H interstitial in an amorphous In-Si mixed oxide (In:Si = 5:1 by moles of metal), total charge +1, hydroxyl O with neighbours Si (1.65 Å) and In (2.16 Å), 1.41 Å between H and the next O by DFT (r2SCAN) (remark: a learned potential made the glass; this method's wavenumbers just missed their lab check) -> calculated harmonic O-H stretch frequency 2093 cm-1, interatomic distance of the O–H bond 1.054 Å, QTAIM charge of H 0.64 e
first transition state in the aqueous cleavage of the Sn-O bond of SnF3-OSi(OH)3 (a cluster model of a silicate of Sn) by HF, 3 further explicit waters, etchant at 1 mol/L, a path on which the metal first binds the new group; at this point: Sn-F forms by ωB97M-V/SMD//B3LYP-D4 -> Wiberg bond order (WBO) of the tin–oxygen bond to the leaving group 0.56, IAO atomic charge at the Sn centre 2.09 e, leaving-oxygen IAO charge -1.04 e, bond order (Wiberg) of the nascent Sn–F bond 0.13